r2SCAN molecular dynamics predicts that one impact of a neutral 25 eV F atom on pristine (100) facet of TiN (normal impact, 0.1 Å off the highest Ti site, straight-line path 0.10 Å from an Ti 0.2 Å beneath the top and 0.10 Å from an N 2.2 Å beneath the top, slab temperature 0 K, depth zero at the host's top atom, positive beneath and negative above it) (remark: one trajectory, not a mean) has a kinetic energy (KE) of the bombarding particle after 27.9 fs of 9.23 eV.

r2SCAN molecular dynamics gives one impact of a neutral 25 eV H atom on rearranged form of bare β-Si3N4(0001) (incident along the normal, on a line that passes 1.78 Å from N 0.8 Å below the top and 0.46 Å from Si 1.9 Å below the top, slab at 0 K, depths below the host's highest atom, negative above it) (remark: one trajectory, not a mean) a kinetic energy (KE) of the bombarding particle after 0.1 fs of 25.06 eV, a kinetic energy (KE) of the bombarding particle after 1 fs of 25.09 eV, a kinetic energy (KE) of the bombarding particle after 1.9 fs of 24.98 eV, a kinetic energy (KE) of the bombarding particle after 2.9 fs of 24.21 eV, a kinetic energy (KE) of the bombarding particle after 3.8 fs of 16.27 eV and a kinetic energy (KE) of the bombarding particle after 4.4 fs of 8.26 eV.